DFT results

DFT-PBEsol gives ZnRhMg (space group I4mm) a C13 of 81.71 GPa, a C33 of 97.08 GPa, a C44 of 81.93 GPa, a polarization-averaged intraband plasma energy of 5.253 eV, a Drude ħω_p (ab-plane component) of 4.709 eV and a c-axis unscreened plasma energy of 6.199 eV.
DFT-PBEsol predicts that Cr2AgScO8 (space group I-4m2) has a C13 of 89.61 GPa, a C33 of 218.6 GPa, a C44 of 21.23 GPa, a Poisson's ratio from the Hill-averaged bulk and shear moduli of 0.378, a polycrystalline longitudinal elastic wave velocity vl of 5.880 km/s and a transverse sound velocity vt of the polycrystalline aggregate of 2.604 km/s.
rev-vdW-DF2 gives PtLaTe (space group P-6m2) a C13 of 55.16 GPa, a C33 of 103.0 GPa, a C44 of 41.08 GPa, a Poisson's ratio from the Hill-averaged bulk and shear moduli of 0.327, a polycrystalline longitudinal elastic wave velocity vl of 3.680 km/s and a transverse sound velocity vt of the polycrystalline aggregate of 1.867 km/s.
DFT-PBEsol predicts that Ag2Ba2SeTeCl2 (space group P4mm) has a C13 of 31.07 GPa, a C33 of 50.33 GPa, a C44 of 12.93 GPa, a Poisson's ratio from the Hill-averaged bulk and shear moduli of 0.336, a polycrystalline longitudinal elastic wave velocity vl of 3.165 km/s and a transverse sound velocity vt of the polycrystalline aggregate of 1.574 km/s.